First-principles data

crystal, symmetry, system, functional, ΔE_sub [eV]
cubic NbO (niobium monoxide), "Pm-3m, #221", "In dopant on a Nb site (InNb), 1/12 substitution", PET-OMat-S (machine-learned potential), 2.38